Simulation summary

At the HSE06 level, Fe6 Ga1 (10-11) [No. 166] (d_slab = 10.2 Å) shows a total magnetic moment per atom of 2.44 μB per atom.

According to HSE06, Rh1 Ru5 (010) [No. 8] (d_slab = 6.7 Å) has an average DOS within approximately ±0.2 eV of the Fermi level of 0.853 states/eV per atom.

At the PBEsol+DMFT level, Ta-site Mn (Mn_Ta) (6-fold site) in C5 Si1 Ta4 Zr2 [No. 6] (sublattice concentration 1/8) shows a largest long-lived d-shell local moment in the paramagnetic state of 3.174 μB and a maximum equal-time d-shell moment of 3.464 μB.

At the r2SCAN level, Cd2 Mg1 O3 (010) [No. 9] (d_slab = 15.6 Å) shows an ionization potential of 5.78 eV.

At the HSE12s level, P substituting for As (next to 6 Cr and 3 Pd) in CrPdAs [P-62m] (11.1% P) shows an average DOS within approximately ±0.4 eV of the Fermi level of 0.246 states/eV per atom, a degree of spin polarisation around E_F of 9.23 %, a net magnetic moment of the simulation cell (spin only) of 29.95 μB and a max. atomic spin moment m_s of 3.641 μB.

At the LDA level, Cd2 Hg1 S1 Se2 (100) [No. 119] (d_slab = 6.4 Å) (remark: doubtful: it includes the strain energy of another functional's geometry) shows a surface energy γ of 0.43 J/m².

At the MACE-MPA-0 (machine-learned potential) level, the neutral In vacancy (V_In) (site 3 of 5) in Al1 As3 In5 P3 [No. 1] (relative to the pure elements, supercell of 24 atoms) shows a formation energy E_f of 3.00 eV.

At the PET-MAD-S 1.6+D3(BJ) (machine-learned potential) level, a two-dimensional crystal of ordered In0.25Ga0.75Se [No. 10] (2-layer stack) shows a cleavage energy of 0.31 J/m².

According to PET-OMAD-S (machine-learned potential), Ag1 Ga2 La2 [No. 127] has a stiffness matrix element C44 of 40.36 GPa, a Hill-averaged Poisson ratio of 0.324, a polycrystalline longitudinal sound velocity of 3.655 km s⁻¹, a transverse acoustic velocity v_T in polycrystalline form of 1.867 km s⁻¹ and a Θ_D (elastic) of 217.0 K.

According to optPBE-vdW, a neutral B-on-Be antisite in BaBe2ZnB2O6F2 [P-3] (42-atom cell, from the pure elements) (remark: doubtful: it includes the strain energy of another functional's geometry) has a formation energy E_f of 4.63 eV.

According to r2SCAN+D3(BJ), neutral Te on the Hf site (Te_Hf) in ordered Hf0.5Ti0.5Se1.5Te0.5 [No. 11] (relative to the pure elements, supercell of 24 atoms) has a formation energy E_f of 4.67 eV.

According to rev-vdW-DF2, a two-dimensional crystal of Se6 Ti1 Zr2 [No. 162] (2-layer stack) has an ionization potential of 5.57 eV.

At the r2SCAN level, N-site C (C_N) in ordered Hf0.5Zr0.5N [No. 187] (5.56% C substitution) shows a lattice parameter a of 3.169 angstrom, a length of lattice vector c of 5.465 angstrom, a mean dopant-site bond length (CN = 6) of 2.275 angstrom and a relative change in mean atomic volume of 0.447 %.

According to SCAN+rVV10, a (001)-oriented slab of Ni1 Pd4 (thickness ≈ 9 Å, indexed as {100} in the underlying cubic cell) has a work function of 5.22 eV.

At the r2SCAN level, Cu1 Rh3 Sc4 (110) [No. 123] (d_slab = 6.7 Å) (remark: doubtful) shows an average DOS within approximately ±0.2 eV of the Fermi level of 0.542 states/eV per atom.

At the PBEsol level, Al-site Zn (Zn_Al) (6-fold site) in Al3 Cu2 [No. 164] (sublattice concentration 1/18) shows an average DOS within approximately ±0.4 eV of the Fermi level of 0.262 states/eV per atom.

At the r2SCAN level, In substituting for Pd (site 2 of 4) in YV2Pd9 [P4/mmm] (1 in 18) shows a substitution energy of -0.66 eV.

According to TASK, neutral S on the Al site (S_Al) in Al1 S1 Zr3 [No. 63] (supercell of 30 atoms) has an average DOS within approximately ±0.4 eV of the Fermi level of 0.495 states/eV per atom.

According to PBEsol, Ag1 In4 (001) [No. 87] (d_slab = 9.8 Å) (remark: doubtful: the cells may differ in a second way, such as a distortion that only some of them made, so their differences needn't come from the stated change) has a work function of 3.97 eV.

According to HSE06, Au8 Cu1 In2 (001) [No. 71] (d_slab = 5.9 Å) (remark: doubtful: it includes the strain energy of another functional's geometry) has a surface energy γ of 0.78 J/m².

At the r2SCAN+rVV10 level, the neutral F vacancy (V_F) (site 1 of 3) in Cr1 F6 Ga1 In1 [No. 5] (supercell of 27 atoms) shows a net magnetic moment of the simulation cell (spin only) of 11 μB and a max. atomic spin moment m_s of 3.323 μB.

According to PBEsol+DMFT, Fe4CoAl5 [P4/mmm] has a largest long-lived d-shell local moment in the paramagnetic state of 0.597 μB and a maximum equal-time d-shell moment of 1.730 μB.

According to HSEsol, a (100)-oriented slab of Ni5 Pt4 (thickness ≈ 8 Å, indexed as {110} in the underlying cubic cell) (remark: doubtful: the cells may be in different spin or electronic states, so their differences needn't come from the stated change) has a work function of 4.53 eV.

At the HSE06 level, the neutral Rb vacancy (V_Rb) in ordered Cs0.5Rb0.5Li2Sb [No. 25] (supercell of 32 atoms) (remark: doubtful: the k-mesh, or the interpolation on it, may be too coarse) shows a calculated widest band gap in the vicinity of the Fermi level of 1.238 eV, a net magnetic moment of the simulation cell (spin only) of 1 μB and a max. atomic spin moment m_s of 0.076 μB.

According to mBJ, F1 H1 Mg4 N2 [No. 74] has a strong-absorption onset (α = 10 μm⁻¹) of 4.851 eV, a reflectance R at λ = 589 nm of 9.064 %, a refractive index at 589 nm of 1.861, an imaginary part of the refractive index at 589 nm of 0.000, a refractive index at 193 nm of 2.138 and an imaginary part of the refractive index at 193 nm of 0.760.

According to PET-OMAD-S (machine-learned potential), Ta5NbSi4 [P4/m] has an arithmetic mean of the Voigt and Reuss shear moduli of 110.2 GPa, a VRH Young's modulus of 278.8 GPa, a highest Γ-point phonon frequency of the simulation cell of 469.8 cm^-1, an alloy formation enthalpy from the P4/mbm parent compounds Nb3Si2 and Ta3Si2 of 4.793 meV per atom, a Hill-averaged Poisson ratio of 0.266 and a polycrystalline longitudinal sound velocity of 5.381 km s⁻¹.

According to PBEsol, the (110) surface of FePt2Au [P4/mmm] (5.9 Å film) has a total magnetic moment per atom of 0.99 μB per atom.

At the r2SCAN+rVV10 level, Ni-site Fe (Fe_Ni) in In2 Ni1 Te4 [No. 82] (sublattice concentration 1/5) shows an average DOS within approximately ±0.4 eV of the Fermi level of 0.265 states/eV per atom, a degree of spin polarisation around E_F of -45.36 %, a net magnetic moment of the simulation cell (spin only) of 11.9 μB and a max. atomic spin moment m_s of 3.451 μB.

According to BEEF-vdW, Hf-site Ta (Ta_Hf) (site 1 of 2) in Hf2 Se8 V1 Zr1 [No. 10] (sublattice concentration 1/4) has an average DOS within approximately ±0.4 eV of the Fermi level of 0.273 states/eV per atom, a degree of spin polarisation around E_F of 66.75 %, a net magnetic moment of the simulation cell (spin only) of 3.006 μB and a max. atomic spin moment m_s of 1.633 μB.

At the HSE06+D3 level, Sb2 Se2 Sn1 Te3 [No. 1] shows a density ρ of 5.039 g/cm3, a mean nearest-neighbor separation of 2.665 angstrom, a lattice parameter a of 6.978 angstrom, a b lattice parameter of 6.908 angstrom, a length of lattice vector c of 7.310 angstrom and a mean separation ⟨d⟩ between selenium and its 2 closest neighbors of 2.572 angstrom.

At the HSE06 level, a (110) film of V2MoMn (about 8 Å thick) shows an average DOS within approximately ±0.2 eV of the Fermi level of 0.696 states/eV per atom.

At the vdW-DF2 level, GaSiO3 [P-31m] shows a hole eff. mass (directional harmonic avg.) of 0.564 m_e.